gaseous Si(NMe2)(OMe)2 (name: (dimethylamido)dimethoxosilicon) was studied in ωB97M-V//ωB97X-D3(BJ), where its positive-ion energy change on relaxing from the neutral's geometry equals -1.62 eV and its anion relaxation energy (E$_{relaxed}$ − E$_{neutral}$ geometry) equals -0.84 eV.
gaseous Nb(O)H3 (name: trihydridooxoniobium) was studied in ωB97M-V//ωB97X-D3(BJ), where its E(cation, rearranged minimum) − E(cation, neutral geometry) equals -3.49 eV and its anion relaxation energy (E$_{relaxed}$ − E$_{neutral}$ geometry) equals -0.36 eV.
gaseous BiH (name: bismuth monohydride) was studied in ωB97M-V//ωB97X-D3(BJ), where its positive-ion energy change on relaxing from the neutral's geometry equals 0.00 eV and its anion relaxation energy (E$_{relaxed}$ − E$_{neutral}$ geometry) equals 0.00 eV.
Within ωB97M-V//ωB97X-D3(BJ), gaseous MeSH (name: methanethiol) is found to have a positive-ion energy change on relaxing from the neutral's geometry of -0.04 eV.